Computed values

r2SCAN meta-GGA predicts that Ra2LaSbO6 (Fm-3m) has a net magnetization of 0.00 Bohr magnetons per atom. r2SCAN meta-GGA predicts that MgClF (P213) has a net magnetization of 0.00 Bohr magnetons per atom.